First-principles data

[r2SCAN] (110) AgGaMg2S4 surface (Pmn21): ionization energy = 6.08 eV
[r2SCAN+rVV10] (001) C2N2S surface (Cmce): ionization energy = 7.34 eV
[r2SCAN] (11-20) Al12O24Se2Sr7Zn surface (R3m): ionization energy = 4.32 eV
[r2SCAN+rVV10] (0001) Sb2Te3 surface (R-3m): ionization energy = 4.91 eV
[r2SCAN] (010) CaNb2O4 surface (Pbcm): ionization energy = 2.25 eV
[r2SCAN+U+rVV10] (42-1) Gd2MoO6 surface (C2/c): ionization energy = 6.33 eV
[r2SCAN] (001) Ag2MgS4Si surface (I-42m): ionization energy = 5.21 eV
[r2SCAN] (103) defect stannite Ga2Se4Zn surface: ionization energy = 6.33 eV
[r2SCAN] (010) AgCdInPo3 surface (Cm): ionization energy = 4.94 eV
[r2SCAN] (010) CuS3ScSn surface (Cmc21): ionization energy = 4.64 eV
[r2SCAN] HgMoO4 (C2/c), (111) surface: ionization energy = 7.69 eV
[r2SCAN] (210) BiIrSe surface (P213): ionization energy = 4.66 eV
[r2SCAN] (101) Ga24Ge5HfO48 surface (P2/m): ionization energy = 8.10 eV
[r2SCAN] (100) La2O5Zn2 surface (Pnma): ionization energy = 4.97 eV
[r2SCAN+rVV10] BiSbTe3 (P2/m), (001) surface: ionization energy = 5.38 eV
[r2SCAN] (131) S2Sc2Se surface (C2/m): ionization energy = 5.78 eV
[r2SCAN] (10-10) AsBBaO5 surface (P3121): ionization energy = 7.00 eV
[r2SCAN+rVV10] (001) HO7P2Tl surface (P21/c): ionization energy = 8.12 eV
[r2SCAN] LiInGeO4 (Pnma), (010) surface: ionization energy = 6.78 eV
[r2SCAN] (010) Ba2Lu2O5 surface (Pbam): ionization energy = 3.91 eV
[r2SCAN+U] CaMnSi2O6 (C2/c), (110) surface: ionization energy = 5.93 eV
[r2SCAN] (11-20) NaO6RuSr3 surface (R-3c): ionization energy = 3.23 eV
[r2SCAN+rVV10] (120) O3RbV surface (Pbcm): ionization energy = 6.93 eV
[r2SCAN] scheelite-type SrMoO4 (I41/a), (001) surface: ionization energy = 7.40 eV
[r2SCAN+rVV10] (001) Ba2O4Ti surface (I4/mmm): ionization energy = 3.42 eV
[r2SCAN+rVV10] (201) Sb3Se4 surface (C2/m): ionization energy = 4.86 eV
[r2SCAN+rVV10] Mg2Ga2Se3S2 (P-3m1), (0001) surface: ionization energy = 5.14 eV
[r2SCAN] (100) Ga4In2O9 surface (C2/m): ionization energy = 6.96 eV
[r2SCAN] Ca2ZnO3 (Cmc21), (310) surface: ionization energy = 4.02 eV
[r2SCAN] (100) Ca3O7Ti2 surface (Cmc21): ionization energy = 4.61 eV
[r2SCAN+rVV10] (001) S4Sn3 surface (C2/m): ionization energy = 5.38 eV
[r2SCAN+rVV10] (201) As2STe2 surface (C2/m): ionization energy = 5.00 eV